Simulation summary

* (1 1 0)-oriented c-BP surface, 6.4 Å thick layer: HSE06@PBE CBM depth below vacuum 4.76 eV
* (0 1 0)-oriented monoclinic HfO2 surface (P2_1/c, no. 14), 7.8 Å thick layer: HSE06 CBM depth below vacuum 1.68 eV; vs measured: HfO2 (phase not stated): electron affinity = 2.5 eV
* In2NSb (R3m), (11-20) surface, 5.8 Å film: PBE (remark: doubtful: it includes the strain energy of another functional's geometry) surface formation energy 0.23 J/m2
* MoSeTe (P-3m1, no. 164), nanosheet, 2-layer slab: LDA calculated VBM–CBM gap 1.11 eV